SevenNet-0 (machine-learned potential) gives CdS3Se2Zn4 (#107) a lowest zone-centre optic mode frequency (negative when imaginary) of 27.61 cm-1.

PET-OMat-S+D3(BJ) (machine-learned potential) predicts that Hg3Pb3SeTe5 (#25) has a formation energy of -0.10 eV atom⁻¹.

r2SCAN meta-GGA predicts that alpha-Ti (#194) ([0001]–[11-20] shear strain: +1.8%) has a nearest-neighbor distance averaged over all atoms of 2.850 Å, a minimum distance from Ti to its nearest neighbors of 2.850 Å and a largest Ti–ligand distance in the first coordination shell of 2.936 Å.

In the lab, unstrained NbS2 (2H, P63/mmc) shows a band gap of 0 eV (a metal, no gap). LDA (VWN)+SOC gives 2H-NbS2 (#194) (biaxial ε∥ = +1.2%, (0001) plane) a theoretical VBM–CBM gap of 0.00 eV.

r2SCAN meta-GGA predicts that CdZn5S6 (P-4m2) has a theoretical Eg^dir of 2.349 eV.

rVV10 predicts that AsCdSe3 (#148) (with the lattice vectors of CdPSe3) has a lowest zone-centre optic mode frequency (negative when imaginary) of 33.59 cm-1.

HSE06+D3(BJ) gives Mo3SSe7W (#156) an atomic volume of 18.6 Å3/atom.

PBEsol+SOC gives AlCaCuY (#216) (with the lattice vectors of CaYCuGa) a density of electronic states g(E) within roughly 0.2 eV on either side of the Fermi level of 0.620 states/eV per atom and a ⟨vF⟩ of 4.512 10⁵ m/s.

PET-OMat-S (machine-learned potential) gives Al4AsInSb4 (#160) a lowest zone-centre optic mode frequency (negative when imaginary) of 29.45 cm-1.

DFT (PBEsol) gives Mg4RbSb3 (#166) a lowest zone-centre optic mode frequency (negative when imaginary) of 47.35 cm-1.

PET-MAD-S 1.6 (machine-learned potential) gives AlSnZnZr (#47) a lowest zone-centre optic mode frequency (negative when imaginary) of 116.6 cm-1.

optB88-vdW predicts that Ba2IrCu (R3m) (remark: without LO-TO splitting) has a highest optical phonon frequency at Γ of 179 cm-1.